Calculations on a (110) thin film of Hf₅RuRh₄ (~9 Å thick, outermost Rh replaced by Ni) with DFT-r2SCAN yield a theoretical band-gap energy of 0.00 eV.

With DFT-HSE06, we obtain for EuPtGe₃ (100) in I4mm, tetragonal (thickness t = 4.4 Å) a theoretical band-gap energy of 0.00 eV.

Calculations on a (001) thin film of Sr₂SbBr (~10 Å thick ({100} of the parent cubic lattice), outermost Sb replaced by Bi) with MS-B86bl yield a theoretical band-gap energy of 1.17 eV.

With DFT-PBEsol, we obtain for a (101) thin film of V₅W₄Ru (slab thickness ca. 9 Å, Miller indices {510} referred to the underlying cubic lattice) a theoretical band-gap energy of 0.00 eV.

Calculations on a nanosheet of Mg₃Sn₅O₈ in Cmm2, orthorhombic (1 layer thick) with HSE06+D3 yield a theoretical band-gap energy of 2.88 eV.

With PBEsol0, we obtain for CsRbOsO₄ in I-4, tetragonal a theoretical band-gap energy of 3.36 eV.

Calculations on Nb₂VAu (110) in P4/mmm, tetragonal (thickness t = 4.6 Å) with HISS yield a theoretical band-gap energy of 0.00 eV.

With DFT-HSE06, we obtain for the (11-20) surface of KIrF6 in R-3m (3.8 Å film) a theoretical band-gap energy of 1.95 eV.

Calculations on BeZnS2 in Cm with DFT-HSE06 yield a theoretical band-gap energy of 4.08 eV.

Calculations on stannite Cu₂HgGeTe₄ (100) (thickness t = 9.2 Å) with HSEsol+SOC yield a theoretical band-gap energy of 0.38 eV.

With HSE12s, we obtain for V₂Pd₂C (10-11) in R-3m, rhombohedral (thickness t = 9.8 Å) a theoretical band-gap energy of 0.00 eV.

With HSEsol, we obtain for Ti₂WMoC₄ in R3m, rhombohedral a theoretical band-gap energy of 0.00 eV.

With rVV10, we obtain for Mo2SSe3 in Pmn21 a theoretical band-gap energy of 0.75 eV.

With optB88-vdW, we obtain for Cd₂SPo (110) in I-42d, tetragonal (thickness t = 8.9 Å) a theoretical band-gap energy of 1.21 eV.

With DFT-HSE06, we obtain for the (100) surface of HfGeO4 in I41/amd (10.0 Å film) a theoretical band-gap energy of 5.13 eV.

With DFT-HSE06, we obtain for YAuBi₂ in P4/nmm, tetragonal a theoretical band-gap energy of 0.00 eV.

With SCAN+rVV10, we obtain for Ti₃Nb₂Al₂ (0001) in R-3m, rhombohedral (thickness t = 13.3 Å) a theoretical band-gap energy of 0.00 eV.

With HISS, we obtain for BaCu₂HfSe₄ (001) in I222, orthorhombic (thickness t = 4.2 Å) a theoretical band-gap energy of 3.54 eV.

With HSE03, we obtain for Al₄N₂AsP in Cc, monoclinic a theoretical band-gap energy of 0.30 eV.

Calculations on ThCr2Si2-type SrCo₂Si₂ (100) (thickness t = 7.8 Å) with DFT-r2SCAN yield a theoretical band-gap energy of 0.00 eV.

With DFT (LDA), we obtain for WTi₂S₆ in P-31m, trigonal a theoretical band-gap energy of 0.00 eV.

Calculations on Mg₂RuH₆ in Fm-3m, cubic with DFT-PBEsol yield a theoretical band-gap energy of 2.98 eV.

Calculations on the (110) surface of NaAg2Cl3 in I4/mmm (11.0 Å film) with HISS yield a theoretical band-gap energy of 3.91 eV.

With HISS+SOC, we obtain for Cs₂PbBr₄ (100) in C2/m, monoclinic (thickness t = 18.7 Å) a theoretical band-gap energy of 3.46 eV.